First-principles data

PBEsol ΔSCF on r2SCAN geometries gives a Ti atom (bonded to 1 C at 2.12 Å, 4 Al at 2.80 to 3.05 Å and 4 Ti at 2.90 to 2.93 Å; 2.1 Å from the defect's centre; 4.1 Å into the electrode from the electrode's outer plane) at a C vacancy (2.0 Å into the electrode from the electrode's outer plane) in a stack of a-HfO₂ between two Ti₃AlC(001) contacts (remark: atoms' shifts narrowly missed their lab check; one small model of the interface; the stack's own moments are left out) an EB(Ti 2p, with defect) − EB(Ti 2p, same atom without defect) of -0.18 eV, a Ti 2p initial-state shift referenced to the same atom without the defect of -0.10 eV and a final-state component of the Ti 2p CLS vs. the same atom in the defect-free cell of -0.08 eV.